Simulation summary

Pd<sub>2</sub>YO<sub>4</sub>(001) surface in I4<sub>1</sub>/a, terminated by a half layer of Pd over 2 O
functional: r2SCAN
surface energy: 2.0 J m-2

Ba<sub>3</sub>Si<sub>4</sub>P<sub>6</sub>(10-1) surface in P2<sub>1</sub>/m, terminated by a half layer of Ba over Si
functional: r2SCAN
surface energy: 0.6 J m-2

Al<sub>2</sub>BaGe<sub>2</sub>(101) surface in I4/mmm, terminated by a half layer of Ba over Al
functional: r2SCAN
surface energy: 0.7 J m-2

Ba<sub>2</sub>CuO<sub>6</sub>H<sub>6</sub>(010) surface in P2<sub>1</sub>/c, terminated by H over a half layer of O<sub>4</sub>H<sub>2</sub> and BaH
functional: r2SCAN
surface energy: 0.6 J m-2

half-Heusler NiMnSb(110) surface in F-43m, terminated by NiMnSb over NiMnSb
functional: r2SCAN
surface energy: 1.3 J m-2

Si<sub>2</sub>BP(101) surface in I-42d, terminated by a half layer of Si over P
functional: r2SCAN
surface energy: 1.8 J m-2

AgBaAsS<sub>3</sub>(001) surface in C2/m, terminated by Ba over AsS<sub>2</sub>
functional: r2SCAN+rVV10
surface energy: 0.3 J m-2

thenardite (Na<sub>2</sub>SO<sub>4</sub>), (010)-oriented surface, terminated by 2 O over Na
functional: r2SCAN
surface energy: 0.5 J m-2

HfCuTlSe<sub>3</sub>(011) surface in Cmcm, terminated by Cu over Se
functional: r2SCAN
surface energy: 0.3 J m-2

HfCa<sub>2</sub>O<sub>4</sub>(010) surface in Pbam, terminated by O over Ca
functional: r2SCAN
surface energy: 1.3 J m-2

Cr<sub>2</sub>Nb<sub>2</sub>C<sub>3</sub>(100) surface in C2/m, terminated by a half layer of C over Nb
functional: r2SCAN
surface energy: 3.0 J m-2

ZrTeSeS(001) surface in P2<sub>1</sub>/m, terminated by Te over Se
functional: r2SCAN+rVV10
surface energy: 0.2 J m-2

BaZnAsF in P4/nmm, (101) surface, ending in As over ZnF
functional: r2SCAN
surface energy: 0.6 J m-2

In<sub>4</sub>PdSr(010) surface in Cmcm, terminated by a half layer of In over In
functional: r2SCAN
surface energy: 0.8 J m-2

tetragonal Ni<sub>12</sub>P<sub>5</sub>(110) surface, terminated by Ni over P
functional: r2SCAN
surface energy: 1.6 J m-2

Al<sub>2</sub>Ca<sub>3</sub>P<sub>4</sub>(110) surface in C2/c, terminated by AlP over Ca
functional: r2SCAN
surface energy: 0.9 J m-2

GdPd2Ge2 in I4/mmm, (103) surface, ending in Pd over Ge
functional: r2SCAN
surface energy: 1.1 J m-2

PtMo(100) surface in Pmma, terminated by PtMo over PtMo
functional: r2SCAN
surface energy: 2.5 J m-2

Y3Zn4Ga4 in Immm, (001) surface, ending in Ga over 2 Zn
functional: r2SCAN
surface energy: 1.4 J m-2

IrMo<sub>2</sub>B<sub>2</sub>(010) surface in Pnnm, terminated by B over Ir
functional: r2SCAN
surface energy: 2.9 J m-2

CoZn13 in C2/m, (100) surface, ending in Zn over 2 Zn
functional: r2SCAN
surface energy: 1.1 J m-2

LaCO(010) surface in C2/m, terminated by LaCO over LaCO
functional: r2SCAN
surface energy: 0.9 J m-2

Bi<sub>2</sub>Ba(100) surface in P2<sub>1</sub>/m, terminated by Ba over Bi
functional: r2SCAN+rVV10
surface energy: 0.6 J m-2

SrNi<sub>2</sub>FeP<sub>3</sub>O<sub>12</sub>(010) surface in Imma, terminated by a half layer of O over a half layer of SrPO<sub>2</sub>, a half layer of O and NiO<sub>2</sub>
functional: r2SCAN+U
surface energy: 0.8 J m-2

t-HfO<sub>2</sub>(101) surface, terminated by O over O and 2 Hf
functional: r2SCAN
surface energy: 1.3 J m-2

FeRh4Si2 in R-3m, (10-11) surface, ending in Rh over Si, Rh and Fe
functional: r2SCAN
surface energy: 2.1 J m-2

Ir<sub>5</sub>NiMg<sub>2</sub>B<sub>2</sub>(110) surface in P4/mbm, terminated by a half layer of Ni over MgIr<sub>2</sub>
functional: r2SCAN
surface energy: 2.2 J m-2

MoNb<sub>15</sub>O<sub>40</sub>F(10-1) surface in C2, terminated by O over Nb (out of NbO), O, O (out of NbO), Nb (out of NbO), O, O (out of NbO), O, Nb (out of NbO), O, O (out of NbO), O and Nb
functional: r2SCAN
surface energy: 0.9 J m-2

PrSO<sub>4</sub>Cl(010) surface in P2<sub>1</sub>/c, terminated by Pr over O
functional: r2SCAN
surface energy: 0.6 J m-2

InSrAsO(10-10) surface in P6<sub>3</sub>mc, terminated by a half layer of In<sub>2</sub>O<sub>2</sub> over SrAs
functional: r2SCAN
surface energy: 0.6 J m-2

ordered Sn<sub>0.75</sub>Ge<sub>0.25</sub>O<sub>2</sub>(010) surface in Immm, terminated by 2 O over Sn<sub>3</sub>GeO<sub>4</sub>
functional: r2SCAN
surface energy: 1.3 J m-2

La5NiGa2 in Pbam, (010) surface, ending in half a plane of LaNi over La
functional: r2SCAN
surface energy: 0.9 J m-2